First-principles data

interstitial H near the interface of SiO2 on the polar faces of 4H-SiC (C-face (000-1) 4H-SiC/a-SiO2 interface 2, 3.1 Å on the SiO2 side, bonded to 1 O in the +1 state and to 1 O in the -1 state) was studied in hybrid DFT (HSE06) (remark: one site in one model; its rebonding leaves an atom further out short of a bond; the H stays a proton, with its electrons on the stack's own atoms; this method missed its lab check), where its vertical level above valence band of 4H-SiC (charge +1 to 0) equals 0.58 eV, its relaxation energy after the vertical transition (charge +1 to 0) equals 0.40 eV and its mass-weighted displacement ΔQ between the charge states (+1/0) equals 1.3 amu^½ Å.